compound  space group  case  functional  average nearest-neighbor outward relaxation at the defect site [Å]  largest displacement magnitude among host-lattice atoms [Å]
MgZnAl  P31m  neutral Zn vacancy (next to 6 Al and 3 Mg), 27-atom cell  r2SCAN  -0.069  0.093
trigonal Nb2CSe2  P-3m1  neutral Nb-site vacancy, 35-atom cell  r2SCAN+rVV10  0.091  0.143
Ti4Nb3  P21/m  neutral Ti vacancy (site 1 of 4), 28-atom cell  r2SCAN  -0.062  0.615
NbRhCoGa  I-4m2  neutral Nb-on-Rh antisite, 32-atom cell  r2SCAN  0.042  0.072